Task: estimate the r2SCAN on HSE06 geometries result for a pair made of hafnium incorporated on the indium sublattice and a vacant zinc site in InGaZnO4 in P2/m, monoclinic (Ga and Zn ordered in rows, charge 0, spin 1/2, on the In site with 6 O at a mean 2.19 Å, about C1 symmetry, nucleus: O with 2 Ga at 1.86 to 2.18 Å and 2 Zn at 2.01 to 2.02 Å, 2.53 Å from the atom with the most spin) (remark: this charge is never the stable one).
Answer: oxygen-17 quadrupole coupling constant (QCC) -2.73 MHz and net spin within the atom's Voronoi cell 0.096 electrons